Computed values

Task: estimate the MACE-MPA-0+D3(BJ) (machine-learned potential) result for V_Li^{0} (2-fold site) in orthorhombic LiH2OBr in Cmcm, orthorhombic (40-atom simulation cell, with respect to the elemental phases).
Answer: defect formation energy 4.04 eV

Task: estimate the rev-vdW-DF2 result for a neutral ruthenium-on-chlorine antisite (site 1 of 2) in ordered RuCl1.5Br1.5 in Amm2 (32-atom simulation cell, with respect to the elemental phases).
Answer: defect formation energy 4.70 eV

Q: What does SevenNet-l3i5 (machine-learned potential) give for a neutral N vacancy (site 1 of 8) in Ge5SiN8 in Pm (28-atom cell, from the pure elements)?
A: The defect formation energy is 1.75 eV.

Task: estimate the PBE result for V_Se^{0} (site 6 of 7) in monoclinic W2Mo2Se7Te in Pm, monoclinic (24-atom simulation cell, with respect to the elemental phases) (remark: doubtful: it includes the strain energy of another functional's geometry).
Answer: defect formation energy 2.65 eV

Q: What does PBE give for a neutral Mo vacancy (site 1 of 2) in TaMoN2 in P3m1 (32-atom cell, from the pure elements)?
A: The defect formation energy is 1.73 eV.

Q: What does r2SCAN+D3(BJ)-ATM give for V_S^{0} (site 3 of 5) in monoclinic Zr2Sn2S7Se in Cm, monoclinic (24-atom simulation cell, with respect to the elemental phases)?
A: The defect formation energy is 1.77 eV.

Q: What does PBEsol give for a neutral Ga vacancy in GaAl2PAs2 in P3m1 (24-atom cell, from the pure elements) (remark: doubtful)?
A: The defect formation energy is 3.31 eV.

Q: What does PBEsol give for Sn_Se^{0} (site 4 of 4) in monoclinic Pb4SnSe4Te in Cm, monoclinic (30-atom simulation cell, with respect to the elemental phases)?
A: The defect formation energy is 2.12 eV.

Task: estimate the SevenNet-0 (machine-learned potential) result for a neutral V-on-W antisite in WVS4 in Amm2 (under -3% of biaxial strain in the (10-10) plane, 24-atom cell, from the pure elements) (remark: doubtful: it includes the strain energy of another functional's geometry).
Answer: defect formation energy -0.11 eV

Task: estimate the PET-OMat-S (machine-learned potential) result for In_Al^{0} (site 2 of 2) in rhombohedral ordered In0.5Al1.5O3 in R-3, rhombohedral (30-atom simulation cell, with respect to the elemental phases).
Answer: defect formation energy 4.91 eV

Task: estimate the rev-vdW-DF2 result for a neutral Se vacancy (next to 1 Mo and 2 W) in NbW2MoSe8 in Pmm2 (24-atom cell, from the pure elements).
Answer: defect formation energy 3.28 eV

Task: estimate the MACE-MPA-0 (machine-learned potential) result for a neutral Sr vacancy in Sr2ZrRuO6 in I4/m (30-atom cell, from the pure elements).
Answer: defect formation energy 5.42 eV

Q: What does PBEsol give for P_As^{0} (next to 1 Al and 3 In) in monoclinic In3Al2PAs4 in Cm, monoclinic (30-atom simulation cell, with respect to the elemental phases)?
A: The defect formation energy is -0.15 eV.

Task: estimate the PET-OMAD-S (machine-learned potential) result for a neutral Ge vacancy in Ca2Pd3Ge in R-3m (24-atom cell, from the pure elements).
Answer: defect formation energy 2.44 eV

Task: estimate the LDA result for Sn_i^{0} in trigonal TiSnSe4 in P3m1, trigonal (24-atom simulation cell, with respect to the elemental phases) (remark: doubtful: it includes the strain energy of another functional's geometry).
Answer: defect formation energy -0.05 eV

Q: What does AM05 give for Cu_Mg^{0} in cubic MgCu2 in Fd-3m, cubic (Cu-rich case, periodic cell with 24 atoms) (remark: doubtful: it includes the strain energy of another functional's geometry)?
A: The defect formation energy is 0.74 eV.

Task: estimate the vdW-DF2 result for a neutral W-on-Se antisite (site 2 of 3) in NbWSSe3 in P3m1 (24-atom cell, from the pure elements) (remark: doubtful: it includes the strain energy of another functional's geometry).
Answer: defect formation energy 4.17 eV

Q: What does PET-OMAD-S (machine-learned potential) give for a neutral Te-on-Se antisite (site 2 of 2) in Cd4SSe2Te in Pm (under -1% of biaxial strain in the (001) plane (on the ordered crystal's own axes), 32-atom cell, from the pure elements)?
A: The defect formation energy is 0.52 eV.

Q: What does PET-MAD-S 1.6 (machine-learned potential) give for a neutral Co vacancy in B2 CoAl in Pm-3m (32-atom cell, Al-rich)?
A: The defect formation energy is 0.10 eV.

Task: estimate the PBE result for V_Zn^{0} in rhombohedral ordered Mg0.75Zn0.25O in R-3m, rhombohedral (32-atom simulation cell, with respect to the elemental phases).
Answer: defect formation energy 5.17 eV

Q: What does MACE-MPA-0 (machine-learned potential) give for V_Ga^{0} in A15 Mo3Ga (Ga-rich case, periodic cell with 32 atoms)?
A: The defect formation energy is 2.91 eV.

Q: What does r2SCAN give for a neutral Ga vacancy in GaAl3O6 in R3 (40-atom cell, from the pure elements)?
A: The defect formation energy is 9.38 eV.

Q: What does PBEsol give for Zn_Ga^{0} in cubic CdZnGa4O8 in F-43m, cubic (28-atom simulation cell, with respect to the elemental phases)?
A: The defect formation energy is 2.92 eV.

Task: estimate the SCAN result for V_In^{0} (site 1 of 2) in triclinic Mg3In2SiO8 in P1, triclinic (28-atom simulation cell, with respect to the elemental phases) (remark: doubtful: it includes the strain energy of another functional's geometry).
Answer: defect formation energy 9.27 eV

Q: What does rev-vdW-DF2 give for Cu_i^{0} in 2H-lead diiodide (in-plane strain: -3% biaxial, plane: (0001), cell size: 27 atoms, μ_Pb at the Pb-rich limit) (remark: doubtful)?
A: The defect formation energy is 1.73 eV.

Q: What does LDA give for V_O^{0} (site 3 of 8) in monoclinic NbWTi2O8 in Pm, monoclinic (24-atom simulation cell, with respect to the elemental phases)?
A: The defect formation energy is 6.21 eV.

Q: What does LDA give for V_Ti^{0} (site 1 of 2) in rhombohedral ordered Hf0.25Ti0.75N in R-3m, rhombohedral (32-atom simulation cell, with respect to the elemental phases) (remark: doubtful: it includes the strain energy of another functional's geometry)?
A: The defect formation energy is 4.29 eV.

Task: estimate the PBEsol result for a neutral N vacancy (site 3 of 4) in InAl3N4 in Cm (32-atom cell, from the pure elements).
Answer: defect formation energy 2.92 eV

Q: What does PET-OMat-S (machine-learned potential) give for V_Zn^{0} (site 2 of 4) in trigonal ordered ZnS0.75Se0.25 in P3m1, trigonal (32-atom simulation cell, with respect to the elemental phases)?
A: The defect formation energy is 3.46 eV.

Q: What does PBE give for V_Al^{0} (site 2 of 2) in trigonal Al2BAs3 in P3m1, trigonal (24-atom simulation cell, with respect to the elemental phases)?
A: The defect formation energy is 2.97 eV.

Task: estimate the PBE result for a neutral S vacancy (site 1 of 2) in Cd5S2SeTe2 in Cm (30-atom cell, from the pure elements) (remark: doubtful: it includes the strain energy of another functional's geometry).
Answer: defect formation energy 2.43 eV

Q: What does PET-OMAD-S (machine-learned potential) give for a neutral Al-on-Cu antisite in CuAl3 in P4/mmm (32-atom cell, Cu-rich)?
A: The defect formation energy is 0.88 eV.